Computed values

Task: estimate the ωB97M-V//ωB97X-D3(BJ) result for the gas-phase ion-pair formation e⁻ + SbMe → Sb⁺ + CH3⁻ + e⁻ (remark: not checked against measurements; an atom's spin-orbit lowering may be too small).
Answer: thermochemical threshold energy at 0 K 10.65 eV

Task: estimate the B2GP-PLYP-D3(BJ)//ωB97X-D3(BJ) result for the gas-phase dissociative electron attachment e⁻ + LaMe3 → LaMe2⁻ + CH3 (remark: not checked against measurements).
Answer: thermochemical threshold energy at 0 K 1.83 eV

Q: What does ωB97M-V//ωB97X-D3(BJ) give for the gas-phase dissociative ionization e⁻ + SbFCl → SbCl⁺ + F + 2 e⁻ (remark: not checked against measurements)?
A: The thermochemical threshold energy at 0 K is 12.71 eV.

Q: What does ωB97M-V//ωB97X-D3(BJ) give for the loss of F⁻ from YOF on gas-phase electron attachment to leave neutral YO (remark: not checked against measurements)?
A: The thermochemical threshold energy at 0 K is 2.66 eV.